{"formula": "NbNi2Pt2", "sg": "C2/c", "xc": "DFT-r2SCAN", "states at Fermi level with spin-orbit coupling [per eV per atom]": 0.83, "cohesive energy with spin-orbit coupling [eV/atom]": 5.56}